Calculations on the (010) facet of Mg₂Pt₃Al (Cmmm) (12.3 Å thick layer) with HSE yield a calculated band-gap energy of 0.00 eV.
Calculations on La2AsSe (P4/mmm) with r2SCAN+SOC yield a DOS within ~0.4 eV of E_F of 0.380 states/eV per atom.
Calculations on Ba₂UMnO₆ (Fm3̄m) with r²SCAN yield a calculated largest gap near E_F of 1.216 eV and a calculated HOMO-LUMO gap of 0.000 eV.
Calculations on the (11-20) surface of SrCu (R-3m) (4.3 Å film) with r²SCAN (remark: doubtful) yield a DOS within ~0.2 eV of E_F of 0.474 states/eV per atom.
With HISS, we obtain for a slab cut parallel to the (100) plane of Ba₂TiSe₄ (slab thickness of about 7 Å, indexed in the ordered cell, Se atoms nearest the surface replaced with S) a valence band maximum below the vacuum level of 4.70 eV.
Calculations on the (0001) facet of calcium iridate (R3̄) (19.4 Å thick layer) with GGA-PBEsol yield a work function φ of 4.74 eV.
Calculations on ZrPt₆Zn₅ (Cmmm) with r²SCAN yield a cell volume per atom of 14.9 Å³ per atom.
Calculations on the (100) surface of CsCo3O6 (C2/m) (9.4 Å film) with r2SCAN+rVV10 yield a maximum local spin moment of 0.648 μB.
With GGA-PBEsol, we obtain for In substituting for Sn in AuCu4Sn (F-43m) (1 in 4) (remark: doubtful) a substitution energy E_sub of -0.14 eV.
With r²SCAN, we obtain for MgTa₃B₈ (P6/mmm) a cell parameter a of 3.076 Å and a cell parameter along the c axis of 13.54 Å.
With GGA-PBEsol, we obtain for an As_S center (next to 2 Mo and 1 W) in a sheet of WMoS₂Se₂ (1 out of 12) a substitution energy E_sub of 2.20 eV.
Calculations on GaBiS2 (R-3m) with PBE0 yield a calculated band-gap energy of 0.40 eV.
With rMS-RPBEl, we obtain for Pb₅SSe₃Te (I4mm) an average electron effective mass of 0.64 m_e.
Calculations on MgSnP₂O₈ (C2/m) with HSE yield a median optical excitation energy of 14.07 eV.
Calculations on the (112̄0) facet of CoNi₂Cu₅ (R3m) (5.0 Å thick layer) with r2SCAN+rVV10 yield a net spin moment of 0.41 Bohr magnetons per atom.
Calculations on YbNi₂Sn (Pm3̄m) with AM05 (remark: 4f levels left out) yield a calculated band-gap energy of 0.00 eV.
Calculations on a Te_S⁰ center in a sheet of Hf₃S₃Se₂Te (cell size N_atoms = 36) with r²SCAN yield a valence band maximum below the vacuum level of 5.69 eV.
Calculations on Pd₂PtAl (P4/mmm) with EAM (force field) yield a Debye temperature (elastic) of 289.1 K.
Calculations on a 2D slab of InGeS₃ (C2/m) (1 layer thick) with rVV10 yield a formation energy of -0.42 eV/atom.
With HISS, we obtain for the (100) facet of NiAsO₄ (I4₁md) (9.3 Å thick layer) a maximum local spin moment of 1.393 μB.
Calculations on the (100) facet of ordered Sb₂Se₀.₅Te₂.₅ (Imm2) (8.7 Å thick layer) with SCAN+rVV10 yield a DOS within ~0.2 eV of E_F of 0.358 states/eV per atom.
Calculations on Nb₂IrSi₂ (P4/mbm) with GGA-PBEsol yield a DOS within ~0.2 eV of E_F of 0.835 states/eV per atom, a G_VRH of 90.13 GPa, an isotropic Young's modulus in the Voigt–Reuss–Hill (VRH) scheme of 238.1 GPa, a second-order elastic constant C11 of 400.6 GPa, a second-order elastic constant C12 of 149.2 GPa and a second-order elastic constant C13 of 194.8 GPa.
Calculations on CdHg₃Se₂S₂ (Cmm2) with PET-MAD-S 1.6 (machine-learned potential) yield a formation energy of -0.37 eV/atom.
Calculations on a Bi_Te center in ordered CdSe₀.₇₅Te₀.₂₅ (Pc) (1 out of 4) with r2SCAN+rVV10 yield a total spin magnetic moment of the cell of 1 μB and a maximum local spin moment of 0.295 μB.
Calculations on a Va_Al⁰ center (4-fold site) in Mg₂Al₃GaO₈ (Cm) (cell size N_atoms = 56) with HSE yield a calculated largest gap near E_F of 4.255 eV, a calculated HOMO-LUMO gap of 1.414 eV, a total spin magnetic moment of the cell of 3 μB and a maximum local spin moment of 0.704 μB.
With r²SCAN, we obtain for a Ni_Ga center in Ga₂SiO₅ (Cmcm) (12.5% Ni doping) a cell parameter a of 3.549 Å, a unit-cell edge length b of 9.660 Å, a cell parameter along the c axis of 9.306 Å, a mean distance between the dopant and its 6 nearest neighbours of 1.982 Å and a relative change in volume per atom of -0.378 %.
With r2SCAN+SOC, we obtain for Hg substituting for In in TiAl3-type Pd3In (I4/mmm) (1 in 8) (remark: doubtful: it includes the strain energy of another functional's geometry) a substitution energy E_sub of 1.13 eV.
Calculations on Sr substituting for V in ilmenite-type CuVO3 (R-3) (1 in 8) with r²SCAN yield a total spin magnetic moment of the cell of 3 μB and a maximum local spin moment of 0.448 μB.
With PET-OMat-S (machine-learned potential), we obtain for FeOs₂RuAl₈ (Pm) a formation energy of -0.45 eV/atom.
Calculations on the (001) facet of Ir₂Ni (I4/mmm) (16.2 Å thick layer) with vdW-DF-C09 yield a work function φ of 5.59 eV.
Calculations on the (112̄0) facet of LaYBiTe (R3m) (9.0 Å thick layer) with HSE yield a work function φ of 3.20 eV.
Calculations on BeHgS₂ (I4̄2d) with r2SCAN-L yield a calculated largest gap near E_F of 1.704 eV and a calculated HOMO-LUMO gap of 1.704 eV.